Simulation summary

## non-crystalline SiO2 carrying 4.1 Si-CH3 terminations per nm² of surface, surface O atom (bonded to Si, and to Hf of the adsorbate; 0.7 Å below the adsorbate-free surface's top heavy atom) beside reacted HfI4 (split into HfI3 (on O) and I (on Si)), adsorbate coverage of 0.69 per nm²
r2SCAN+rVV10 results
remark: one small patch, and a learned potential made the glass; other products may be lower
length of the O–Si bond: 1.64 Å
r(O_surf–Hf_ads): 1.90 Å